Q: What does r2SCAN-D4//ωB97X-D3(BJ) give for gaseous Fe(acac)3⁺ (triplet, cation of: tris(acetylacetonato)iron) (remark: the quintet is spin-contaminated, so the true gap may differ much; a ground state's spin is unsure)?
A: The quintet–triplet electronic energy gap (E_Q − E_T) is 0.95 eV.

Q: What does ωB97M-V//ωB97X-D3(BJ) give for gaseous Fe(OAc)3⁺ (triplet, cation of: tris(acetato)iron) (remark: the quintet is spin-contaminated, so the true gap may differ much)?
A: The quintet–triplet electronic energy gap (E_Q − E_T) is 0.51 eV.